Simulation summary

Task: estimate the HSE06 result for K$_{5}$V$_{3}$Cl$_{12}$ (space group P$\bar{6}$2m).
Answer: calculated E$_{g}$ (one spin channel) 6.21 eV

Q: What does HSE06 give for Tl$_{3}$Ce$_{2}$PaS$_{6}$ (space group C2/m)?
A: The calculated E$_{g}$ (one spin channel) is 2.85 eV.